clean α-Al₂O₃(0001) surface, surface Al atom (bonded to 2 O, and to 2 F of the adsorbate; 0.9 Å above the adsorbate-free surface's top heavy atom) beside the adsorbed product of the step MoF6 → MoF5* + F*, at a coverage of 0.73/nm²
functional: PBEsol ΔSCF on r2SCAN+rVV10 geometries
remark: its lab check passed, but had no case like this; the product may have lower forms
ΔBE(Al 2p3/2) vs. the substrate peak: 0.20 eV